Simulation summary

At the r2SCAN level, Ca3Mg2Zn2 (C2/m) shows a Mg-site V_zz of -0.30 ×10²¹ V/m², a η_Q(Mg) of 0.83, a magnitude of the Mg quadrupole coupling constant of 1.46 MHz, a highest Mg NQR frequency of 0.398 MHz, a Zn-site V_zz of -1.47 ×10²¹ V/m² and a η_Q(Zn) of 0.92. According to r2SCAN, europium silver silicide (EuAg2Si2) (I4/mmm, #139) has a Si-site V_zz of 0.24 ×10²¹ V/m² and a η_Q(Si) of 0.18.